DFT results

1. an As dangling bond (backed by one As, one Ga and one In) with added O near the interface of Al2O3 on As-terminated In0.5Ga0.5As(001), 0.9 Å into the In0.5Ga0.5As from interface 1, the upper As-terminated (001) face of In0.5Ga0.5As against Al2O3: HSE06 (remark: one site in one model; a metastable level; a lower structure may be missing; the passivant also bonds to other atoms; the passivant doesn't stay bonded at the defect; the defect moves or rebonds away from this site; this method missed its lab check) transition level above valence band of In0.5Ga0.5As (-1/-2) 0.50 eV